Calculated properties

r2SCAN+rVV10 predicts that vacancy-compensated Y-doped HfO₂ (monoclinic, P21/c) with 12.5% Y on cation sites and 3.12% vacancies on O sites (ε_xx = ε_yy = 0% referred to the polar phase's (001) plane, this phase's own lowest-energy orientation, one SQS realization, Hf₂₈Y₄O₆₂) has an effective coordination number of Y of 6.6, an average first-shell bond length of Y of 2.273 Å, an effective coordination number of Hf of 6.5, an average first-shell bond length of Hf of 2.118 Å, an effective coordination number of O of 3.4 and an average first-shell bond length of O of 2.130 Å.

rev-vdW-DF2//PBE0-D3(BJ) predicts that the gas-phase reaction SiH2Cl2 → SiH2Cl + Cl (remark: not checked against measurements) has a heat of reaction, ΔH, at 298 K of 446.8 kJ/mol.

DFT-r2SCAN gives an O atom (bonded to 3 In and 1 Ga; 3.50 Å from the defect) at an O vacancy (charge 0; the missing O was bonded to 2 In and 1 Ga; nearest metals In at 1.6 Å, In at 1.8 Å, Ga at 2.2 Å, Ga at 3.6 Å and Ga at 3.7 Å) in amorphous In-Ga oxide (In:Ga = 1:1) (remark: not checked against measurements; a learned potential made the glass; with the core hole its sign may differ) an initial-state oxygen 1s core-electron binding energy minus its mean value in the film without defects of 0.39 eV and a change in the atom's initial-state O 1s binding energy on introducing the defect of -0.21 eV.

a collision-limit estimate on PBE0-D3(BJ) predicts that the gas-phase reaction Zr(SH)4 → Zr(SH)3 + SH (remark: not checked against measurements) has a log10 of the upper-bound first-order rate constant (s⁻¹) in the high-pressure limit at 200 °C of -22.3, a log10 of the upper-bound first-order rate constant (s⁻¹) in the high-pressure limit at 300 °C of -15.2 and a log10 of the upper-bound first-order rate constant (s⁻¹) in the high-pressure limit at 400 °C of -10.2.

r2SCAN + T-matrix and Boltzmann transport gives Ru on Al's site in wurtzite AlN in P63mc (charge +1, no free-carrier scattering, averaged over directions) (remark: this method missed its lab check on dopants that give free carriers; the defect's scattering is probably a little low) a threshold defect concentration (10% decrease in lattice thermal conductivity κ_lat, 300 K) of 2.5e+18 per cm³ and a threshold defect concentration (50% decrease in lattice thermal conductivity κ_lat, 300 K) of 5e+19 per cm³.

r2SCAN+rVV10//rev-vdW-DF2 predicts that the surface reaction SiCl(CH₃)₃_ads → Si(CH₃)₃_ads + Cl_ads on single-crystal W(110) (remark: not checked against measurements) has a reaction energy relative to isolated adsorbed species, without coadsorbate interactions of -1.81 eV.

optB88-vdW//rev-vdW-DF2 predicts that the surface reaction CHCHCHCHCHCO_ads → CCHCHCHCHCO_ads + H_ads on single-crystal Rh(111) (remark: not checked against measurements) has a reaction energy relative to isolated adsorbed species, without coadsorbate interactions of -0.18 eV.

rev-vdW-DF2 predicts that CH₂NC* → CH₂* + CN* over the Si-terminated (011) facet of RhSi (MnP-type structure, b < a < c) (remark: this method missed its lab check) has a forward activation barrier from the adsorbed reactant of 1.41 eV.

DFT-r2SCAN predicts that an O atom (bonded to 2 In and 1 Ga; 2.40 Å from the defect) at an O vacancy (charge 0; the missing O was bonded to 3 Ga; nearest metals Ga at 1.6 Å, Ga at 1.8 Å, Ga at 2.4 Å, Zn at 2.7 Å and Ga at 3.5 Å) in a-InGaZnO (In:Ga:Zn = 1:2:1) (remark: such values missed their lab check; a learned potential made the glass) has a ¹⁷O C_Q of 4.89 MHz and an electric field gradient asymmetry parameter of 0.77.

harmonic transition-state theory on rev-vdW-DF2 gives the reaction star-C4* → CCC* + C* on Al/Co-terminated CoAl(110) (star-C4: three bare carbon atoms around a fourth) (remark: this method missed its lab check on barriers; the program warned about an electronic state) a decadic logarithm of the forward rate coefficient in s⁻¹ at 200 °C of 7.2, a decadic logarithm of the forward rate coefficient in s⁻¹ at 300 °C of 8.2, a decadic logarithm of the forward rate coefficient in s⁻¹ at 400 °C of 9.0 and a log10 of the backward rate constant in site⁻¹ s⁻¹ at 300 °C and unit coverages of -2.8.

DFT-PBEsol predicts that diffusion of the B interstitial or interstitialcy in bulk diamond-cubic Si (net charge 0 e) (remark: not checked against measurements) has a migration energy barrier of 0.73 eV.

r2SCAN ΔSCF on r2SCAN+rVV10 geometries predicts that an N atom (in C2H5N; bonded to 2 C, and to Al and Ru of the surface) of reacted Ta(NMe2)5 (split into C8H24N4Ta (on Al and Ru), C2H5N (on Al and Ru) and H (on Ru)) on bare RuAl(110) (coverage 1.00 per nm²) (remark: its lab check passed, but had no case like this; other products may be lower) has a binding energy of the N 1s photoemission line (zero at the Fermi level, calibrated using one measured line) of 398.84 eV.